DFT results

[r2SCAN] gadolinium scandium tantalum oxide (Gd3ScTa12O36) [Cm]: formation energy = -3.3 eV/atom
[HSE06] B6 Ga1 O18 Sc1 Sr6 [R-3]: calculated direct gap Eg^dir = 6.83 eV, calculated band gap including spin-orbit coupling = 6.73 eV
[r2SCAN] Cl1 S1 Sr1 [Immm]: rigidity modulus = 14 GPa, Young's modulus E = 37 GPa
[r2SCAN] MnGa4 [Im-3m]: average vacancy-set energy = 1.86 eV
[HSEsol] yttrium scandium indium selenide (YSc7In8Se16) [C2/m]: mean atomic volume = 25 Å^3/atom
[r2SCAN] Sc-Ni-Al compound Sc3Ni2Al4 [Cmcm], (310) surface: specific surface energy = 1.6 J/m2
[r²SCANh] As1 B8 O24 Sb7 Sr24 [P-3m1]: formation energy = -2.6 eV/atom
[r2SCAN] As24 N8 Sn16 Tc1 Zn15 [P1]: incompressibility = 73 GPa